DFT results

Calculations on Ag3Ge2Si3P6 (space group I-43m, No. 217) with r2SCAN yield an average volume per atom of 19.0 Å^3/atom.